Simulation summary

Task: estimate the r2SCAN+rVV10 result for an Er-on-Ga substitution in GaAlSb₂ in P4̄m2 (ordered alloy).
Answer: Bader charge of the Er atom (defect charge 0) 1.61 e

Task: estimate the r2SCAN+rVV10 result for Er on Bi's site in BiSbTe3 in P2/m (an ordered alloy).
Answer: Bader charge of the Er atom (defect charge 0) 1.75 e